Computed values

At the PBEsol level, Pd_Ti⁰ (site 1 of 2) in intermetallic Ti2Pt3Pd3 (space group P6_3/mmc) (48-atom cell, from the pure elements) shows an E_form of 3.31 eV. According to HSE06, Sn_Ti⁰ in ScTiSnN (scandium titanium tin nitride) (space group P-3m1) (32-atom cell, from the pure elements) (remark: doubtful: it includes the strain energy of another functional's geometry) has an E_form of 4.95 eV.